CdZn$_4$S$_2$Te$_3$ (11-20) (space group R3m), 4.2 Å film
functional: LDA
ionization potential: 5.88 eV